Computed values

| Crystal | Symmetry | Case | measured | Theory | Calculated band gap [eV] |
|---|---|---|---|---|---|
| MgCd2TeSe2 | C2/m | - | - | LDA | 0.00 |
| C3HfNb2 | P-3m1 | - | - | HSE06 | 0.00 |
| Ba3NbO8Ta | R3m | - | - | r2SCAN+D3(BJ)-ATM | 5.29 |
| Hg4Se3Te | Pm | - | - | HSE12s+SOC | 0.68 |
| PdPt2Si | Fmmm | - | - | HSE06 | 0.00 |
| CuGaSTe | I2_12_12_1 | lattice fixed to that of CuAlSTe | - | PBEsol+D3 | 0.46 |
| Al3In2P2Sb3 | R3m | under 1 GPa | - | HSE06 | 0.51 |
| Mg3HfTi2N6 | C2/m | - | - | HSE06 | 1.54 |
| Ag2In2SSe3 | Pm | uniaxial strain ∥ [010]: +2%, transverse dimensions constant | - | LAK | 0.00 |
| ScBiSbInO6 | R3 | at 2 GPa | - | DD-PBE0 | 4.46 |
| ZnAlAsSe | R3m | -1.5% biaxial strain in the (0001) plane, other dimensions held | - | B3LYP | 2.91 |
| HgPbSe2 | Pmc21 | - | - | mBJ | 1.65 |
| Br2ILa | Cmc2_1 | +2% uniaxial strain parallel to [100] | - | PBEsol+D3(BJ) | 2.58 |
| BiBrCa2 | R-3m | uniaxial strain ∥ [0001]: +2%, transverse dimensions constant | - | PBEsol | 0.50 |
| Mg2GeO4 | Fd-3m | +3% uniaxial strain along [001] | Mg2GeO4 (spinel, Fd-3m): optical gap 5.1 eV (film, spectroscopic ellipsometry) | QSGW | 7.31 |
| As3Ga2In2Sb | P3m1 | (0001) in-plane biaxial strain of +1% | - | rev-vdW-DF2 | 0.00 |